Computed values

Within r2SCAN, Ru (Fm-3m) (in tension along [111], other stresses relaxed) (remark: past the first instability in r2SCAN) is found to have an elastic strain energy per atom under a tensile strain of 5% of 57.3 meV atom⁻¹, an elastic strain energy per atom under a tensile strain of 7.5% of 121.5 meV atom⁻¹, an elastic strain energy per atom under a tensile strain of 10% of 202.6 meV atom⁻¹, an elastic strain energy per atom under a tensile strain of 12.5% of 295.5 meV atom⁻¹, an elastic strain energy per atom under a tensile strain of 15% of 395.9 meV atom⁻¹ and an elastic strain energy per atom under a tensile strain of 17.5% of 499.8 meV atom⁻¹. Within r2SCAN, GaN (gallium mononitride) (P6_3mc) (wurtzite phase, under pure shear stress on the (10-10) plane in the [0001] direction) (remark: past the first instability in r2SCAN) is found to have a deformation energy (35% strain in shear) of 389.5 meV atom⁻¹ and a deformation energy (36.8% strain in shear) of 422.3 meV atom⁻¹. Within r2SCAN, Ta (Im-3m) (in compression along [100], other stresses relaxed) is found to have an energy increase ΔE over the unstrained state at 0.8% compressive strain of 0.5 meV atom⁻¹, an energy increase ΔE over the unstrained state at 2% compressive strain of 3.3 meV atom⁻¹, an energy increase ΔE over the unstrained state at 4% compressive strain of 13.6 meV atom⁻¹, an energy increase ΔE over the unstrained state at 5% compressive strain of 21.3 meV atom⁻¹, an energy increase ΔE over the unstrained state at 5.5% compressive strain of 25.9 meV atom⁻¹ and an energy increase ΔE over the unstrained state at 6% compressive strain of 29.9 meV atom⁻¹. Within r2SCAN, GaAs (gallium monoarsenide) (F-43m) (compression ∥ [100], all other σij = 0) is found to have an energy increase ΔE over the unstrained state at 24% compressive strain of 261.1 meV atom⁻¹, an energy increase ΔE over the unstrained state at 26% compressive strain of 294.2 meV atom⁻¹ and an energy increase ΔE over the unstrained state at 28% compressive strain of 327.2 meV atom⁻¹.